{"compound": "Mo2C", "space_group": "#60", "system": "fluorine trapped by the carbon vacancy, F coordinated by 4 Mo and 2 C, vacancy formation energy included, F referenced to F2 gas and removed C to elemental C", "method": "r2SCAN", "remark": "not checked against measurements", "solution energy without ZPE correction [eV]": 0.60, "solution energy E_sol including zero-point energy [eV]": 0.65}
{"compound": "monoclinic Ga2O3", "system": "rhenium dopant on a gallium site, charge +4, on the Ga site with 4 O at 1.84 to 1.87 Å, atom: Ga with 6 O at 1.90 to 2.33 Å, 3.7 Å from the defect", "method": "HSE06 ΔSCF on r2SCAN geometries", "remark": "such values missed their lab check, which had only other elements", "Ga 2p XPS chemical shift vs. the equivalent site in the defect-free crystal [eV]": 1.46, "Ga 2p core-level binding energy shift relative to the average over Ga sites in the perfect crystal [eV]": 1.42}
{"compound": "alpha-Al2O3", "system": "complex of a germanium dopant on an aluminum site and a lanthanum dopant on an aluminum site, charge +2, spin 1/2, about C1 symmetry, nucleus: Ge with 6 O at 1.87 to 1.94 Å, part of the defect, 5.34 Å from the atom with the most spin", "method": "HSE06", "remark": "the isotropic part lacks core polarization", "smallest-magnitude principal value of the ⁷³Ge hyperfine tensor [MHz]": 0.13, "principal HFCC A(⁷³Ge), intermediate in magnitude [MHz]": 0.19, "⁷³Ge A-tensor eigenvalue of largest magnitude [MHz]": 0.20}
{"compound": "TiSi2", "space_group": "#63", "system": "free-standing (010) slab, 4.28 nm thick,, slab of 31 atomic layers cleaved to leave Si 1.99 Å above the underlying Ti plane on each face", "method": "r2SCAN", "remark": "this method missed its lab check on elements' work functions", "workfunction ϕ [eV]": 5.22}
{"compound": "Mg transport along the (11-22)/[1-100] symmetric tilt grain boundary in hexagonal close-packed Ru", "method": "PBEsol", "remark": "the same calculation in r2SCAN missed its lab check", "migration energy of the substitutional magnesium–ruthenium vacancy complex along [1-100] [eV]": 2.37, "migration energy of the substitutional magnesium–ruthenium vacancy complex along [11-2-3] [eV]": 1.80}
{"compound": "H-terminated Ge(001)-(2×1) except at the reaction site", "system": "reaction Ga(C2H5)3(g) → Ga(C2H5)2* + C2H5* (dissociative adsorption) at the two atoms of one dimer (bare Ge and bare Ge), lateral cell area of 2.56 nm²", "method": "transition-state theory on HSE06-D3(BJ)//r2SCAN+rVV10 with a ωB97M-V cluster correction", "remark": "r2SCAN+rVV10 missed its lab check on barriers", "log10 k (s⁻¹) for barrier crossing from the adsorbed state, 300 °C": 5.9, "log10 k (s⁻¹) for barrier crossing from the adsorbed state, 400 °C": 6.9, "log10 k (s⁻¹) for barrier crossing from the adsorbed state, 500 °C": 7.6}
{"compound": "hydroxylated hexagonal La2O3(0001), with 10.0 OH per nm²", "system": "surface O atom (bonded to 2 La, and to Ta of the adsorbate; level with the adsorbate-free surface's top heavy atom) beside the adsorbed product of the step O-Ta(NMe2)4* + H2O → O-Ta(NMe2)3(OH)* + HNMe2 (earlier: Ta(NMe2)5 binds at O-H and loses NMe2 as HNMe2), coverage 0.83 per nm²", "method": "r2SCAN on r2SCAN+rVV10 geometries", "remark": "one of several forms of this termination; the surface is metastable, as it has a lower form; the product may have lower forms", "Q_Bader of O (ground state) [e]": -1.24}
{"compound": "non-crystalline Ga-Zn oxide of metal composition Ga:Zn = 1:1", "system": "O atom (of those within 4 Å) whose 1s level changes most at an O vacancy holding one H (charge -1; with two electrons trapped on metals)", "method": "LAK ΔSCF on r2SCAN geometries", "remark": "not checked against measurements; a learned potential made the glass; without the cell's charged background, about 0.2 eV higher per unit of positive charge; some sites may ionize in a larger cell; some sites aren't minima in HSE06; some sites include a lasting rearrangement of the glass", "average O 1s BE shift for the 7 sites with 1 Ga and 2 Zn nearest neighbors (vs. the O mean in the defect-free film) [eV]": -0.53}
{"compound": "OsAl", "space_group": "#221", "system": "calcium diffusion via vacancies, substitutional on the Al site, paired with V_Al", "method": "r2SCAN", "remark": "not checked against measurements; in the lowest pair an atom of Os has filled the Al vacancy and left its own site empty", "solute–vacancy binding energy (positive = attractive) [eV]": 0.83}
{"compound": "amorphous In-Ga-Zn oxide (In:Ga:Zn = 3:2:1)", "system": "In atom (bonded to 4 O; to 5 O without the defect; 2.33 Å from the defect) at an O vacancy holding one H (charge +1; as H on metal; the missing O was bonded to 1 In, 1 Ga and 1 Zn; nearest metals Ga at 1.8 Å, Zn at 1.9 Å, In at 2.3 Å, Ga at 3.2 Å and Ga at 3.5 Å)", "method": "r2SCAN", "remark": "not checked against measurements; a learned potential made the glass; without the cell's charged background, about 0.2 eV higher per unit of positive charge; with the core hole its sign may differ", "In 1s XPS binding energy shift (initial-state approximation) referenced to the mean of all In sites in the defect-free film [eV]": 0.50, "In 1s binding energy shift without final-state effects, relative to the same atom in the absence of the defect [eV]": 0.66}
{"compound": "IrSi", "space_group": "#62", "system": "manganese diffusion via vacancies, at an Ir lattice site with a paired Ir vacancy, cell axes ordered b < a < c", "method": "PBEsol on r2SCAN geometries", "remark": "not checked against measurements; activation energies built on it missed their lab check", "migration energy along [010] [eV]": 2.81, "Em (3D), upper bound [eV]": 3.10, "E_saddle,max (solute hops) − E_min (solute–vacancy pair) [eV]": 2.81}
{"compound": "anatase (TiO2)", "system": "nitrogen dopant on an oxygen site, spin state with total moment 1 μB for defect charge +2 and 0 μB for defect charge +1, metastable form of the defect at charge +1", "method": "r2SCAN", "remark": "one charge is never the lowest (negative U); it has rearranged away from the named sites; a lower electronic state was found; such values missed their lab check", "structural relaxation energy of the q = +2 state from the atomic positions of the q = +1 state [eV]": 1.20, "structural relaxation energy of the q = +1 state from the atomic positions of the q = +2 state [eV]": 1.04}